Q: What does DFT-PBEsol give for a neutral Cu interstitial in CdZn4S4Te [Cm, No. 8] (supercell size: 30 atoms)?
A: The calculated E_LUMO − E_HOMO is 0.000 eV.

Task: estimate the DFT-HSE06 result for a neutral missing Si atom (site 5 of 6) in SnSi11 [P-4m2, No. 115] (supercell size: 24 atoms).
Answer: calculated E_LUMO − E_HOMO 0.032 eV

Task: estimate the WC result for Co3Sn2S2 [R-3m].
Answer: calculated E_LUMO − E_HOMO 0.000 eV

Q: What does DFT-PBE give for a neutral S-on-Se antisite in CdHgSSe [R3m, No. 160] (supercell size: 28 atoms)?
A: The calculated E_LUMO − E_HOMO is 0.000 eV.

Q: What does AM05 give for a neutral P vacancy in LuNiP [F-43m] (24-atom cell)?
A: The calculated E_LUMO − E_HOMO is 0.000 eV.

Q: What does DFT-PBE give for CdHgSe2 [P3m1, No. 156]?
A: The calculated E_LUMO − E_HOMO is 0.000 eV.

Task: estimate the DFT-HSE06 result for a Pb dopant on an In site in ScCdInO4 [R3m, No. 160] (substituted fraction x = 1/4).
Answer: calculated E_LUMO − E_HOMO 0.000 eV

Task: estimate the DFT-PBEsol result for a neutral missing O atom in NiO [P42/mmc, No. 131] (supercell size: 32 atoms).
Answer: calculated E_LUMO − E_HOMO 0.000 eV